First-principles data

| Compound | Symmetry | System | Method | Electron affinity [eV] |
|---|---|---|---|---|
| CsSnS₃(110) | P1̄, No. 2 | 14.4 Å film | HSE06 | 2.8 |
| Sr4SbBr5 | C2/m | (100) surface, 9.2 Å film | sX-LDA | 2.2 |
| Ba₂AuP(110) | Fm3̄m, No. 225 | 11.0 Å film | PBEsol | 2.4 |
| Cs₂K₂HgSb₂(112̄0) | R3̄m, No. 166 | 6.1 Å film | HISS | 1.4 |
| Ga4BAs4Sb | R3m | (11-20) surface, 3.9 Å film | BEEF-vdW | 4.0 |
| BaV₂CoO₈(101̄0) | P3̄, No. 147 | 13.4 Å film | HSE06 | 5.9 |
| RaSr₂F₆(100) | I4/mmm, No. 139 | 4.2 Å film | PBEsol | 1.1 |
| Mg₂ZnO₃(100) | Cmc2₁, No. 36 | 14.7 Å film | HSEsol | 2.4 |